1. cadmium mercury zinc sulfide CdHg4ZnS6 in Cm, no. 8: r2SCAN+SOC (remark: doubtful: it includes the strain energy of another functional's geometry) energy of formation -0.46 eV/atom
2. Sc-Zn-Ga compound Sc3Zn2Ga in P-3m1, no. 164, (11-20) slab, 4.7 Å thin film: DFT-PBEsol density of states within about 0.2 eV of the Fermi level 1.376 states/eV per atom
3. AuSn4, (001) film, about 10 Å thick: optB86b-vdW work function 4.49 eV
4. Zr12Si4O31F in Cm, no. 8: DFT-r2SCAN largest spin moment on one atom 0.377 μB
5. BaAg2SiSTe3 in P1, no. 1: SevenNet-0 (machine-learned potential) energy of formation -0.66 eV/atom
6. two-layer pseudowollastonite (CaSiO3) in C2/c, Nb substituting for Si (site 1 of 2), 1 in 6: DFT-r2SCAN net spin moment of the cell 1 μB
7. delta′-niobium nitride, Cd incorporated on the Nb sublattice, 1 in every 18 substituted: r2SCAN+SOC (remark: doubtful: it includes the strain energy of another functional's geometry) substitution energy 4.70 eV
8. Ti2CrMnO8 in Cm: DFT-r2SCAN density 4.032 g/cm³, mean distance to the nearest neighbour 1.821 Å, lattice constant a 11.95 Å, lattice constant b 3.770 Å, lattice constant c 6.336 Å, β of the conventional cell 107.5 °
9. Zr2N2Te(11-20) surface in P63/mmc, no. 194, 5.5 Å thin film: HISS computed band gap 1.65 eV
10. scheelite-type gadolinium vanadate: HSE12 computed widest gap near the Fermi level 4.893 eV, computed gap between filled and empty levels 4.893 eV, largest spin moment on one atom 6.958 μB
11. barium rhodium phosphide BaRh2P2 in I4/mmm, no. 139, Ni incorporated on the Rh sublattice, 1 in every 10 substituted: DFT-r2SCAN substitution energy 0.71 eV
12. Ti3Ru8Al5 in I4mm, neutral Ru vacancy (site 4 of 4), 32-atom cell, from the pure elements: optPBE-vdW (remark: doubtful: it includes the strain energy of another functional's geometry) defect formation energy 1.74 eV
13. Hf-Cu-Zn compound Hf4CuZn in P4/mcc, no. 124, neutral vacant Cu site, pure-element reservoirs, 24-atom supercell: BEEF-vdW (remark: doubtful: it includes the strain energy of another functional's geometry) defect formation energy 1.25 eV
14. V3C2Si in P63/mmc, no. 194, neutral vacant vanadium site (6-fold site), pure-element reservoirs, 48-atom supercell: MS-B86bl (remark: doubtful: it includes the strain energy of another functional's geometry) defect formation energy 4.49 eV
15. Ir-Co-Pt compound Ir2Co4Pt in Imm2, no. 44: PET-OMat-S (machine-learned potential) energy of formation 0.00 eV/atom
16. Ta5V2C7 in R-3m, W substituting for Ta (site 3 of 3), 6.67% W: DFT-PBEsol density of states within about 0.4 eV of the Fermi level 0.394 states/eV per atom
17. FeSb2O6(1 0 0) surface in P42/mnm, no. 136, 7.0 Å thin film: HISS (remark: doubtful: the result may have an error that comes from the set-up or the analysis) largest spin moment on one atom 3.725 μB
18. Ca2H3Cl in P-3m1, no. 164: DFT-PBEsol volume 13.5 Å³/atom
19. Zn-Ir-Sn compound ZnIr2Sn2 in P-3m1, no. 164, (10-10) slab, 11.3 Å thin film: DFT-PBEsol computed band gap 0.00 eV
20. zirconium niobium carbide ZrNb2C3 in Immm, no. 71, neutral vacant C site (site 1 of 2), pure-element reservoirs, 30-atom supercell: r2SCAN+SOC (remark: doubtful: it includes the strain energy of another functional's geometry) defect formation energy 0.32 eV
21. Y-Au-Zn-Ga compound Y2AuZn3Ga4 in P-4m2, no. 115, neutral vacant Ga site (site 3 of 3), 30-atom host supercell: DFT-r2SCAN mean outward shift of the defect site's first shell of neighbours -0.530 Å, largest shift of a host atom 2.009 Å
22. Sr-Rh-Zn compound Sr3Rh2Zn in R-3c, no. 167, neutral vacant Zn site, pure-element reservoirs, 24-atom supercell: DFT-r2SCAN defect formation energy 1.47 eV
23. Sc4PdCu2Ga in R-3m: r2SCAN+rVV10 energy of formation -0.56 eV/atom
24. Ca3Pt2Rh2Ge4 in Immm, neutral Rh-on-Ge antisite (3-fold site), 33-atom cell: HSE12s density of states within about 0.4 eV of the Fermi level 0.332 states/eV per atom
25. Co2AlSi2 in P-3m1, Mo substituting for Al, 1 in 6: r2SCAN+rVV10 substitution energy 2.20 eV
26. Ta-W-Mo compound TaW2Mo in F-43m, no. 216, (1 1 0) slab, 9.0 Å thin film: EAM (force field) surface energy 2.34 J/m2
27. barium copper tin antimonide BaCuSnSb in Cmcm, no. 63, (1 0 0) slab, 11.8 Å thin film: PET-MAD-S 1.6 (machine-learned potential) surface energy 0.74 J/m2
28. Nb2V2C3 in R3m: r2SCAN+SOC density of states within about 0.4 eV of the Fermi level 0.553 states/eV per atom
29. TiNiCuZn in F-43m, Mn substituting for Ti, 1 in 8: DFT-r2SCAN density of states within about 0.4 eV of the Fermi level 0.631 states/eV per atom, spin polarisation near the Fermi level -4.65 %, net spin moment of the cell 4.108 μB, largest spin moment on one atom 3.872 μB
30. Nb-Ir compound NbIr3 in Pm-3m, no. 221, vanadium incorporated on the Ir sublattice, 1 in every 24 substituted: DFT-r2SCAN lattice constant a 3.899 Å, mean distance from the doped site to its 12 nearest neighbours 2.747 Å, change in volume per atom -0.047 %
31. Sr-Ga-Al compound Sr2Ga2Al in C2/m, no. 12, (0 1 0) slab, 6.9 Å thin film: DFT-PBEsol surface energy 0.84 J/m2
32. HgZn5S3Se3 in Pm, no. 6, neutral vacant Se site (site 2 of 3), pure-element reservoirs, 24-atom supercell: PET-MAD-S 1.6 (machine-learned potential) defect formation energy 3.97 eV